We ran PBEsol ΔSCF on r2SCAN+rVV10 geometries on a surface Zr atom (bonded to 7 O; 1.5 Å below the surface's top heavy atom; one of 4 alike) of OH-terminated m-ZrO2(001) (7.5 bridging OH nm⁻²) (remark: its lab check passed, but had no case like this; less sure for a transition metal in a compound) and found that its E_B(Zr 3d5/2) − E_B(substrate Zr 3d5/2) is 0.14 eV.